Computed values

potassium cobalt oxide (KCo2O4) (#11) by r²SCAN+U => highest magnetic moment on any atom 1.05 μ_B, J_s 0.00 T, FM stabilisation energy against the most favourable competing order -21 meV per magnetic atom
europium tantalum tungsten boride (EuTaWB6) (#44) by r²SCAN (remark: the magnetic order is undecided) => highest magnetic moment on any atom 6.62 μ_B, J_s 0.00 T, magnitude of the spin polarization at the Fermi level 0.0 %, FM stabilisation energy against the most favourable competing order -2 meV per magnetic atom
Mn3Ni2PdAs3 (Imm2) by r²SCAN => magnetization M 1.35 μB per atom
Sr2Co2O5 (Pnma), transition: Néel by r²SCAN+U fit to orders => molecular-field Néel point (fit to ordered spin states) 774 K, paramagnetic Curie temperature θ_p by total-energy mapping of magnetic orders -730 K, magnon bandwidth from energy mapping 127 meV, spin-wave speed c from a spin model fitted to the energies of magnetic orderings 28.8 km/s
scandium nickel silicide (Sc2Ni3Si) (#194) by PBE => formation energy -0.74 eV per atom
ScSbO4 (#82) by HSE06 => cell volume per atom 27.3 Å³ per atom
CuCa2O2Cl2 (#139) by r²SCAN => spin polarisation of the current along its most favourable direction 0.0 %, maximum altermagnetic spin splitting 0.00 eV, average AM spin splitting 0.000 eV
lutetium tantalum oxide (Lu3TaO7) (#2) by r²SCANh => calculated lowest direct bandgap 4.81 eV, density ρ 9.76 g cm⁻³, energy above the convex hull of competing phases 6 meV per atom